Computed values

bixbyite diindium trioxide (space group Ia$\bar{3}$), $\mathrm{Fe_{In}}$–$\mathrm{V_{In}}$ pair, in the lowest form on its migration path by r2SCAN (remark: a rival form or path lies close; an unsure charge correction; not checked against measurements) => relaxation volume at charge -3, Fermi level at the top of the valence band 1.5 Å³, relaxation volume in charge state -3 with the Fermi level at the conduction band minimum -14.7 Å³
Ru vacancy on the Al-terminated (111) surface of CsCl-type RuAl, ideal cut, lowest-energy termination by PBEsol (remark: the same calculation in r2SCAN missed its lab check on pure metals' adatoms; this ideal face wouldn't be stable in equilibrium; uses lower magnetic states in which it wasn't relaxed) => saddle-point energy for migration relative to the initial site 2.21 eV
low-density non-crystalline InGaZnO$_{4}$ (mass density 4.75 g/cm³), In atom (neighbours O at 2.05, 2.07, 2.09 and 2.10 Å; nearest metal Ga at 3.17 Å; 4.37 Å from the defect) at an O vacancy (charge +1; the missing O was bonded to 1 In and 2 Ga; nearest metals In at 1.7 Å, Ga at 1.8 Å, Ga at 2.3 Å, Ga at 3.2 Å and Ga at 3.6 Å) by LAK on r2SCAN geometries (remark: not checked against measurements; a learned potential made the glass; the isotropic part lacks core polarization; this form is never the stable one in HSE06) => isotropic hyperfine parameter a for In-115 59.3 MHz, ¹¹⁵In HFCC (smallest-magnitude principal component) 57.2 MHz, principal value of A(¹¹⁵In) with the second-largest magnitude 57.3 MHz, largest-magnitude eigenvalue of the In-115 hyperfine matrix 63.6 MHz
GeCl$_{4}$ on α-cristobalite SiO$_{2}$(101) with 4.9 single silanols per nm², coverage 0.61 per nm², intact by r2SCAN+rVV10 => distortion energy of the surface on adsorption 0.00 eV, adsorbate deformation energy 0.00 eV, adsorbate-surface interaction energy E$_{int}$ at the adsorbed geometry -0.44 eV, nonlocal dispersion component of E$_{ads}$ -0.28 eV, change in zero-point vibrational energy on adsorption 0.01 eV, highest adsorbate harmonic frequency 449 cm⁻¹
0.25 ML O(hcp)/Ru(0001)-(2×2), surface Ru atom (bonded to 9 Ru, and to O of the adsorbate; 1.2 Å below the adsorbate-free surface's top heavy atom) beside intact adsorbed MeSO3H, coverage 0.99 per nm² by r2SCAN ΔSCF on r2SCAN+rVV10 geometries (remark: its lab check passed, but had no case like this; at best metastable, as a reacted form is lower) => Ru 3d5/2 binding energy (referenced to the Fermi level, calibrated to one measured line) 279.72 eV, Ru 3d5/2 core-level shift with respect to the substrate line -0.28 eV, initial-state component of the Ru 3d5/2 binding energy shift with respect to the substrate line -0.22 eV, final-state component of the Ru 3d5/2 CLS (referenced to the substrate line) -0.06 eV
the gas-phase abstraction Mo(PhEt)2 + OH → Mo(cyclo[C(CHCH3)CHCHCHCHCH])(PhEt) + H2O, PhEt: ethylbenzene by ωB97M-V//ωB97X-D3(BJ) => Eckart tunneling correction factor for the highest transition state at 100 °C 1, Eckart tunneling correction factor for the highest transition state at 200 °C 1, Eckart tunneling correction factor for the highest transition state at 300 °C 1, Eckart tunneling correction factor for the highest transition state at 400 °C 1
ZrCl4 adsorbed on hydroxylated monoclinic HfO2(-111), with 2.3 terminal OH, 2.3 bridging OH and 2.3 H2O per nm², coverage 0.76 per nm², intact by ωB97M-V//r2SCAN+rVV10 (remark: not checked against measurements; a bond of the surface opens) => adsorption energy, negative when adsorption is favourable -2.99 eV
fluorosilicate glass (SiOF) with 7% F (modelled as Si36F8O68), reaction Si-F + HCl → Si-Cl + HF of one molecule with one Si-F bond, at one 1.58 Å bond picked for a low transition state, with the attacked Si bonded to F at 1.58, O at 1.60, O at 1.61 and O at 1.61 Å, and the leaving F to 1 Si by rev-vdW-DF2 on r2SCAN+rVV10 geometries (remark: barely checked against measurements; the glass is a bond-switching model; probably about 0.2 eV too low, to judge by coupled cluster on molecules) => E(TS) − E(free molecule) − E(empty glass) 1.34 eV, barrier height from the molecule's lowest-energy configuration adjacent to the bond 1.54 eV